Crystal; Case; Functional; Remark; N↑ − N↓ in the atom's Voronoi cell [electrons]
4H-carborundum; Co in an interstitial position, 4H polytype, charge 0, spin 1/2, about Cs symmetry, nucleus: Si with 4 C at 1.81 to 1.89 Å, 3.79 Å from the atom with the most spin; PBEsol on HSE06 geometries; this charge is never the stable one; 0.010